DFT results

## YPt2Pd3 (R-3m, rhombohedral), (0001) facet, 14.0 Å thick film
HSE06 results
remark: doubtful: it includes the strain energy of another functional's geometry
E_surf: 1.44 J/m²

## Zr3C2 (R-3m, rhombohedral), (11-20) facet, 8.3 Å thick film
SevenNet-l3i5 (machine-learned potential) results
E_surf: 2.21 J/m²

## V5W4Cr (P4/mmm, tetragonal), (110) facet, 6.4 Å thick film
HSE12s results
remark: doubtful: it includes the strain energy of another functional's geometry
E_surf: 3.44 J/m²

## Cs2NiCl5 (I4mm), (100) surface, 10.8 Å film
PET-OMat-S (machine-learned potential) results
E_surf: 0.10 J/m²